{"compound": "atomic Al adsorbed on Ru(10-15)", "method": "optB88-vdW//rev-vdW-DF2", "remark": "the same calculation in rev-vdW-DF2 missed its lab check", "formation energy with respect to Al(s) [eV]": -1.89}
{"compound": "bare, unpassivated (001) surface of the C54 polymorph of TiSi2", "system": "surface Ti atom (bonded to 8 Si, and to N of the adsorbate; 0.1 Å above the adsorbate-free surface's top heavy atom) beside intact adsorbed HNMe2, areal coverage of 0.64 per square nanometer", "method": "r²SCAN+rVV10", "remark": "the thin slab distorts; the surface is metastable, as it has a lower form", "length of the shortest titanium–silicon bond [angstrom]": 2.59, "largest bond length d(Ti–Si) [angstrom]": 2.92, "Ti(surface)-N(adsorbate) bond distance [angstrom]": 2.29}
{"compound": "dissociation of adsorbed cyclo[CH(O)CHCHCHCH] into adsorbed Cp and O on Mo(321)", "method": "optB88-vdW//rev-vdW-DF2", "remark": "not checked against measurements", "reaction energy E_rxn, non-interacting separate adsorbates [eV]": -1.93}
{"compound": "clean Si(001)-2×1, strained by +1.5% in its plane", "system": "reaction SiH3CH3(g) → SiH2CH3* + H* (dissociative adsorption) at the two atoms of one dimer (bare Si and bare Si), 2.44 nm² cell", "method": "transition-state theory on HSE06-D3(BJ)//r²SCAN+rVV10", "remark": "r2SCAN+rVV10 missed its lab check on barriers", "log10 of the gas-surface reaction rate in s⁻¹ per free site at a reactant gas pressure of 1 Torr and 400 °C": 4.5, "log10 of the gas-surface reaction rate in s⁻¹ per free site at a reactant gas pressure of 1 Torr and 600 °C": 3.9, "log10 of the gas-surface reaction rate in s⁻¹ per free site at a reactant gas pressure of 1 Torr and 800 °C": 3.6, "log10 of the gas-surface reaction rate in s⁻¹ per free site at a reactant gas pressure of 1 Torr and 1000 °C": 3.4, "log10 of the rate constant in s⁻¹ from the adsorbed state at 400 °C": 10.3, "log10 of the rate constant in s⁻¹ from the adsorbed state at 600 °C": 10.7}
{"compound": "TiN (titanium nitride)", "space_group": "Fm-3m, No. 225", "system": "isolated [100] wire in vacuum, 1.19 nm in diameter,, 50 atoms/cell, cell formula Ti25N25", "method": "r2SCAN", "remark": "this method missed its lab check on elements' work functions", "workfunction ϕ [eV]": 2.75}
{"compound": "m-hafnium oxide", "system": "oxygen interstitial, charge +1, spin 1/2, about C1 symmetry, nucleus: O with 3 Hf at 2.05 to 2.13 Å and 1 O at 2.30 Å, 2.3 Å from the atom with the most spin", "method": "r²SCAN on HSE06 geometries", "remark": "in a test radical the isotropic part was over 25% off the all-electron value", "¹⁷O Fermi contact term [MHz]": -26.7, "oxygen-17 anisotropic hyperfine constant b, defined by A∥ = a + 2b [MHz]": -18.7}
{"compound": "substitutional H on an O site in amorphous gallium zinc oxide (Ga/Zn = 1/1)", "system": "averaged over sites", "method": "HSE06 (relaxed in HSE06)", "remark": "a learned potential made the glass; not checked against measurements", "smallest single-jump barrier for metal-bonded H to form a hydroxyl group, charge state +1 [eV]": 1.46, "lowest barrier for a single H hop between metal atoms, charge state +1 [eV]": 1.92}
{"compound": "O on S's site beside O on S's site in the same plane in free-standing monolayer 2H-MoS2", "method": "rev-vdW-DF2", "remark": "a lower bound, as the guest's own compounds aren't counted; not checked against measurements", "formation energy of the neutral defect under Mo-rich conditions, with μ_O referenced to O2 gas [eV]": -5.38, "formation energy of the neutral defect under S-rich conditions, with μ_O referenced to O2 gas [eV]": -2.71}
{"compound": "silicon-rich amorphous SiN:H network in which H makes up 13% of the atoms (Si52N56H16 cell)", "system": "reaction Si-Si + HF → Si-F + H-Si of one molecule with one Si-Si bond, at one 2.34 Å bond picked as typical, with the attacked Si bonded to 3 N and 1 Si, and the leaving Si to 3 N and 1 Si at angles of 94°, 101° and 129° to the bond, at the transition state", "method": "r²SCAN+rVV10", "remark": "the glass is a bond-switching model; other bonds change too; the highest of 2 saddles", "QTAIM charge of the attacked Si center [e]": 2.76, "Bader effective charge of the departing Si atom [e]": 2.64, "AIM charge on the fluorine atom from the reactant molecule [e]": -0.75, "atoms-in-molecules (AIM) net charge of the transferred hydrogen [e]": -0.18}
{"compound": "wz-ZnO", "system": "(0001) film, biaxial in-plane strain of -1%", "method": "HSE06 on r²SCAN+rVV10 geometries", "remark": "this method missed its lab check", "calculated bandgap [eV]": 2.6}
{"compound": "[La(OH)(H2O)7]²⁺ = [La(OH)2(H2O)5]⁺ + H2O + H⁺ (aqueous)", "method": "ωB97M-V/SMD//B3LYP-D4 with no outer waters and a literature proton hydration energy", "remark": "this method missed its lab check; the method's mean absolute error on like measurements is 4.1 log units", "acid dissociation exponent at 25 °C": 12.4, "standard-state reaction Gibbs free energy (25 °C) [kJ/mol]": 70.8}
{"compound": "AuAl", "space_group": "P2_1/m, No. 11", "system": "chlorine-for-aluminum substitution, the 2e Al site whose nearest neighbor is Au at 2.59 Å, cell with β = 92°", "method": "PBEsol + defect scattering theory", "remark": "not checked against measurements; may depend on the cell's size", "isotropic average of the dilute-limit defect resistivity per at.% [μΩ cm per at.%]": 34.1}
{"compound": "non-crystalline In–Ga–Zn oxide with [In]:[Ga]:[Zn] = 1:1:4", "system": "In atom (bonded to 4 O; 3.45 Å from the defect) at an O vacancy (charge +2; the missing O was bonded to 1 In, 1 Ga and 1 Zn; nearest metals In at 2.3 Å, Zn at 2.5 Å, Ga at 2.7 Å, In at 3.4 Å and In at 3.5 Å)", "method": "r2SCAN", "remark": "such values missed their lab check, which had only other elements; a learned potential made the glass", "¹¹⁵In quadrupole coupling C_Q (eQV_zz/h) [MHz]": 285, "η (EFG)": 0.35}
{"compound": "a-SiO2 (4.1 OH/nm²)", "system": "band of the Si-O stretch of OH bonded to Si (mixed with the motion of the slab's own bonds; 3 modes per cell) at the reacting site before the step O-H* + SiMe3Cl → O-SiMe3* + HCl, cell area 1.5 nm²", "method": "PBEsol", "remark": "one small patch, and a learned potential made the glass", "mean length of the bonds involved in the stretch [angstrom]": 1.627}
{"compound": "CH4* → CH3* + H* on Ru/Si-terminated RuSi(110) with the CsCl structure", "method": "rev-vdW-DF2", "remark": "this method missed its lab check", "activation barrier relative to the adsorbed reactant [eV]": 1.00, "saddle-point energy with respect to the gaseous reactant [eV]": 0.88}
{"compound": "step in which surface-bound Al(N(CH3)2)3 and ScI3 react to leave Al(N(CH3)2)3I and ScI2 bound to the (111) face of Al3Sc terminated by aluminum and scandium", "method": "optB88-vdW//rev-vdW-DF2", "remark": "this method puts whole depositions too far uphill", "reaction energy E_rxn, non-interacting separate adsorbates [eV]": 0.92}
{"compound": "gas-phase dissociative ionization e⁻ + ScHEt2 → ScEt2⁺ (rearranged) + H + 2 e⁻", "method": "CCSD(T)//ωB97X-D3(BJ)", "remark": "not checked against measurements", "minimum energy thermochemically required for the reaction at 0 K [eV]": 8.60}
{"compound": "orthorhombic Hf0.5Zr0.5O2(100)/amorphous SiO2 stack", "system": "Hf atom (bonded to 6 O at 2.07 to 2.32 Å; 1.9 Å from the defect's centre; 1.4 Å into the orthorhombic Hf0.5Zr0.5O2 from the interface) at an O vacancy (charge 0; 0.4 Å into the orthorhombic Hf0.5Zr0.5O2 from the interface) in a stack", "method": "HSE06 ΔSCF", "remark": "atoms' shifts narrowly missed their lab check; one small model of the interface; the alloy is an ordered stand-in; the frozen core made Hf's shifts 21% too large in test molecules", "core-level Hf 4f binding-energy shift (relative to the mean line inside the orthorhombic Hf0.5Zr0.5O2 without the defect) [eV]": -0.74}
{"compound": "β-ditantalum hydride", "system": "r2SCAN-relaxed structure, a < b < c", "method": "PBEsol", "resistivity–mean free path product for transport along a, constant-λ approximation [×10⁻¹⁶ Ω m²]": 7.68, "ρλ along the b axis at constant λ [×10⁻¹⁶ Ω m²]": 9.45, "ρλ along the c axis at constant λ [×10⁻¹⁶ Ω m²]": 9.71, "ρ_0λ from the directionally averaged conductivity in the constant-mean-free-path approximation [×10⁻¹⁶ Ω m²]": 8.85}
{"compound": "bare (010) surface plane of NiSi (Pnma indexing, shortest cell edge along b)", "system": "reaction MoCl5 → MoCl4* + Cl*, 1.13 nm² supercell, gas pressure 10 Pa", "method": "transition-state theory on rev-vdW-DF2//r²SCAN+rVV10", "remark": "this method missed its lab check on sticking probabilities; an upper limit; no saddle was found; the slab has a lower form", "lg(r_net / s⁻¹) per site, competing pathways excluded, T = 150 °C": 4.2, "lg(r_net / s⁻¹) per site, competing pathways excluded, T = 250 °C": 4.1, "lg(r_net / s⁻¹) per site, competing pathways excluded, T = 350 °C": 4.1, "lg(r_net / s⁻¹) per site, competing pathways excluded, T = 450 °C": 4.1}
{"compound": "monoclinic (P21/c) Hf0.5Zr0.5O2 with Ba on 3.12% of the cation sites and compensating vacancies on 1.56% of the O sites", "system": "clamped to the polar phase's (001) plane at +3% biaxial strain, in its own lowest orientation, one quasi-random Zr16Hf15BaO63 cell", "method": "r²SCAN+rVV10", "mean Z* of Ba [e]": 2.88, "mean Z* of Hf [e]": 5.17, "mean Z* of Zr [e]": 5.22, "mean Z* of O [e]": -2.60}
{"compound": "neutral Ni atom interacting with a neutral Hg atom in vacuum", "system": "lowest electronic state found, classical scattering, repulsive part of the potential, Ni projectile on a stationary Hg target, lab-frame energy", "method": "scalar-relativistic r²SCAN", "remark": "not checked against measurements", "nuclear stopping power per unit atomic number density at 129 eV [eV Å²]": 208, "nuclear stopping power per unit atomic number density at 388 eV [eV Å²]": 398, "nuclear stopping power per unit atomic number density at 1293 eV [eV Å²]": 748, "nuclear stopping power per unit atomic number density at 3878 eV [eV Å²]": 1260}
{"compound": "SiMe3(NMe2) adsorbed on bare monoclinic WO3(001)", "system": "associative (non-dissociative) adsorption at 0.92 nm⁻²", "method": "r²SCAN+rVV10", "remark": "not checked against measurements", "energy of adsorption, negative when adsorption is favorable [eV]": -0.96}
{"compound": "alpha-AlF3(11-20)", "system": "reaction Al* + 3 F* + SiH4(g) → Al vacancy + AlHF2(g) + SiH3F(g) at a top Al atom (originally bonded to 5 F), 1.39 nm² surface cell", "method": "RPBE//r²SCAN+rVV10", "remark": "r2SCAN+rVV10 missed its lab check on which materials etch", "ΔE_rxn per atom removed (overall reaction) [eV]": 2.69}
{"compound": "clean W(110)", "system": "reaction Hf(NMe2)4 → C8H23HfN4* + H* (by C-H scission; Hf(NMe2)4 = tetrakis(dimethylamido)hafnium) at a full inhibitor layer of acetic acid (bound by AcOH → C2H3O2* + ½ H2; 7.4 per nm²), 1.48 nm² supercell, gas pressure 10 Pa", "method": "transition-state theory on rev-vdW-DF2//r²SCAN+rVV10", "remark": "not checked against measurements; the inhibitors move aside, over an unknown barrier; with estimated vibrations", "Arrhenius parameter E_a for the rate constant from the adsorbed state at 250 °C [eV]": 2.75, "log10 of the rate constant from the adsorbed state in s⁻¹ at 250 °C": -18.0, "log10 of the rate constant of the reverse reaction in s⁻¹ at 250 °C": 1.4, "log10 of the reactive sticking probability at 250 °C": -33.3}
{"compound": "amorphous InGaZnO4 (cooled at 270 K/ps)", "system": "Zn atom (bonded to 4 O at 1.95 to 2.08 Å), defect-free, quenched sample 2", "method": "r²SCAN with semicore states", "remark": "such values missed their lab check; a learned potential made the glass", "nuclear quadrupole coupling constant C_Q of ⁶⁷Zn [MHz]": 25.3}
{"compound": "gaseous AlI2⁻", "system": "singlet, anion of: aluminium diiodide", "method": "ωB97X-D3(BJ)", "q_Hirshfeld(Al) [e]": -0.12, "Hirshfeld charge q(I) per atom [e]": -0.44}
{"compound": "dissociation of adsorbed CH3CH into CH3C* and H* on Si-terminated t-MoSi2(112) (tetragonal)", "method": "rev-vdW-DF2", "remark": "not checked against measurements", "reaction energy E_rxn, non-interacting separate adsorbates [eV]": -0.30}
{"compound": "MoF6 + CH3OH → Mo(CH3O)F5 + HF (gas-phase protonolysis)", "method": "transition-state theory with Eckart tunneling on PW6B95-D3(BJ)//ωB97X-D3(BJ)", "remark": "the same calculation in ωB97M-V missed its lab check on rates", "base-10 logarithm of the limiting high-pressure rate constant k_∞ in cm³ molecule⁻¹ s⁻¹ at 100 °C": -20.2, "base-10 logarithm of the limiting high-pressure rate constant k_∞ in cm³ molecule⁻¹ s⁻¹ at 200 °C": -19.0, "base-10 logarithm of the limiting high-pressure rate constant k_∞ in cm³ molecule⁻¹ s⁻¹ at 300 °C": -18.1, "base-10 logarithm of the limiting high-pressure rate constant k_∞ in cm³ molecule⁻¹ s⁻¹ at 400 °C": -17.5}
{"compound": "reaction (Cp)* → CHCHCHCHCH* on Al/Rh-terminated RhAl(110)", "method": "harmonic transition-state theory on RPBE//rev-vdW-DF2", "200 °C forward rate constant, log10(k/s⁻¹)": -5.2, "300 °C forward rate constant, log10(k/s⁻¹)": -2.1, "400 °C forward rate constant, log10(k/s⁻¹)": 0.1, "log10 of the reverse rate constant in s⁻¹ at 300 °C": 8.5}
{"compound": "transition state in the aqueous cleavage of the Al-O bond of Al(OH)2(H2O)-OSi(OH)3 (a cluster model of a silicate of Al) by water (helped by NH3)", "system": "3 further explicit waters, etchant at 1 mol/L, hydrolysis; at this point: Al-O breaks", "method": "B3LYP-D4/C-PCM", "internuclear distance of the scissile Al–O bond to the leaving group [angstrom]": 2.657, "imaginary-mode frequency ν_i (magnitude) [cm^-1]": 121}
{"compound": "alpha-tin monoxide", "space_group": "P4/nmm, No. 129", "system": "missing oxygen atom, charge +2, atom: O with 4 Sn at 2.16 to 2.42 Å, 2.5 Å from the defect", "method": "r2SCAN", "O Bader charge q (ground state) [e]": -1.32, "change in O Bader charge relative to the perfect crystal [e]": 0.00}